Computed values

(110)-oriented PbSn$_{2}$S$_{2}$Se surface (space group Cmc2$_{1}$, no. 36), 17.0 Å slab; DFT-r2SCAN (remark: doubtful: the cells may differ in a second way, such as a distortion that only some of them made, so their differences needn't come from the stated change); EA 3.40 eV
NbRu$_{2}$Al (space group Fm-3m, no. 225), Ag on the Al site (AgAl), Ag doping level: 25%; TASK; density of states within about 0.4 eV of the Fermi energy 0.486 states/eV per atom
ZrNbN$_{2}$ (space group P6$_{3}$mc, no. 186); DFT-r2SCAN; formation energy from the elements -1.45 eV per atom
Cd$_{2}$HgZn$_{3}$S$_{6}$ (space group P3m1, no. 156); DFT-HSE06; theoretical width of the largest electronic gap close to E$_{F}$ 1.887 eV; theoretical electronic gap between occupied and empty levels 1.887 eV
USb (space group Pm-3m), (110) surface, 15.6 Å film; PBEsol+SOC; work function 3.87 eV
MgPtPd2 (space group P4/mmm), Cu substituting for Pd, 1 in 16; DFT-HSE06; density of states within about 0.4 eV of the Fermi energy 0.550 states/eV per atom
LaCo$_{2}$ (space group P6/mmm, no. 191); DFT-r2SCAN; net magnetization 0.77 μB per atom
BiIn$_{2}$Sb$_{3}$Te$_{9}$ (space group Cm, no. 8), freestanding sheet, 2-layer; HSE06+D3; theoretical smallest valence-to-conduction band gap at the same k-point 0.442 eV
Zr$_{4}$AlC$_{3}$ (space group P6$_{3}$/mmc, no. 194), neutral C vacancy (VC) (site 1 of 2), 48-atom supercell; DFT-HSE06; density of states within about 0.4 eV of the Fermi energy 0.235 states/eV per atom
(10-10)-oriented ScAuIn surface (space group P-62m, no. 189), 11.0 Å slab; DFT-r2SCAN; ⟨d$_{NN}$⟩ 2.831 angstrom; vertical distance between the film's topmost and bottommost nuclei 10.04 angstrom; smallest interatomic separation 2.751 angstrom
(11-20)-oriented PtAu$_{3}$ surface (space group P-6m2, no. 187), 7.0 Å slab; HISS; theoretical VBM–CBM gap 0.00 eV
(010)-oriented Y$_{2}$ScGaN$_{4}$ surface (space group C2/m, no. 12), 4.9 Å slab; r²SCAN+D3(BJ); work function 3.57 eV
(11-20)-oriented Hg$_{3}$ZnSe$_{2}$Te$_{2}$ surface (space group R3m, no. 160), 4.4 Å slab; HISS; theoretical smallest valence-to-conduction band gap at the same k-point 2.444 eV
SrMoO4 (space group P21/c), (001) surface, 3.5 Å film; HISS; theoretical VBM–CBM gap 6.75 eV
(110)-oriented Zr$_{2}$MoAu surface (space group P4/mmm, no. 123), 7.2 Å slab; SCAN+rVV10; work function 4.24 eV
Au$_{2}$Cu$_{3}$InSn$_{6}$ (space group P-3m1, no. 164), neutral Cu vacancy (VCu) (next to 2 Au and 6 Sn), 36-atom supercell; DFT-r2SCAN; density of states within about 0.4 eV of the Fermi energy 0.376 states/eV per atom
MgPt$_{5}$Ag$_{2}$ (space group I4/mmm, no. 139); r²SCAN+SOC (remark: doubtful: it includes the strain energy of another functional's geometry); formation energy from the elements -0.28 eV per atom
NaGaO2 (space group I-42d), (110) surface, 3.7 Å film; DFT-HSE06; theoretical VBM–CBM gap 4.53 eV
Ag$_{5}$Te$_{2}$S (space group C2/c, no. 15); OFR2; density of states within about 0.4 eV of the Fermi energy 0.403 states/eV per atom
Y2IrNi (space group P4/mmm), Ag substituting for Ni, 1 in 8; HISS; density of states within about 0.4 eV of the Fermi energy 0.380 states/eV per atom
Rb$_{2}$PoBr$_{6}$ (space group I4/m, no. 87), Te on the Br site (TeBr) (3-fold site), 1 in every 24 substituted; DFT-PBEsol; M$_{tot}$ per cell 1 Bohr magnetons; maximum spin magnetic moment on a single atom 0.478 Bohr magnetons
TaNb$_{2}$Mo$_{3}$ (space group Cmmm, no. 65); HISS+SOC; density of states within about 0.2 eV of the Fermi energy 0.619 states/eV per atom
SiBiTe$_{3}$ (space group P-31m, no. 162), freestanding sheet, number of layers: 1; HSE06+D3; cleaving energy 0.19 J/m2
(010)-oriented Fe$_{2}$P$_{2}$O$_{7}$ surface (space group C2/m, no. 12), 11.9 Å slab; DFT-PBEsol; net magnetization 0.73 μB per atom
MgZn2Al2 (space group I4/mmm), (100) surface, 9.7 Å film; DFT (LDA) (remark: doubtful); density of states within about 0.2 eV of the Fermi energy 0.411 states/eV per atom
Al2BAs3 (space group I-4m2, No. 119), B-site Zn, substitution level 1/5; DFT (LDA) (remark: doubtful: it includes the strain energy of another functional's geometry); energy of substitution -1.42 eV
AgAu$_{3}$Sn (space group Cm, no. 8); DFT-PBEsol; bulk modulus B 129 GPa
Ta$_{3}$VN$_{4}$ (space group P-6m2, no. 187); SG4; formation energy from the elements -1.25 eV per atom
MgPdAu6 (space group I4/mmm); BEEF-vdW; density of states within about 0.2 eV of the Fermi energy 0.301 states/eV per atom
UNi$_{2}$As$_{2}$ (space group Cmme, no. 67), Co on the Ni site (CoNi) (5-fold site), 1 in every 12 substituted; DFT-PBEsol; a-axis lattice constant 5.838 angstrom; lattice parameter b 5.839 angstrom; unit-cell edge length c 9.019 angstrom; average distance from the dopant site to its 5 nearest neighbors 2.279 angstrom; ΔV/V (per-atom volumes) -0.329 %
Nb$_{13}$Pd$_{3}$ (space group Amm2, no. 38), Hf on the Nb site (HfNb) (site 5 of 7), 1 in every 26 substituted; r²SCAN+rVV10; energy of substitution -0.04 eV
AgPt$_{3}$Au$_{4}$Al$_{8}$ (space group P1, no. 1); DFT-PBEsol (remark: doubtful: it relaxed to a cell whose proportions differ from the given one's by over 8%); V/N 16.4 Å3/atom